{"formula": "OH-containing amorphous SiO2 (OH/Si molar ratio 1/6, cell composition Si36O75H6)", "case": "reaction Si-OH + CH3OH → Si-OCH3 + H2O of one molecule with one Si-OH bond, at one 1.61 Å bond picked as typical, with the attacked Si bonded to 4 O, and the leaving O to 1 H and 1 Si at an angle of 127° to the bond", "xc": "r2SCAN+rVV10", "remark": "not checked against measurements; the glass is a bond-switching model", "energy of the pre-reaction complex relative to the gas-phase molecule and the bare glass [eV]": -0.55}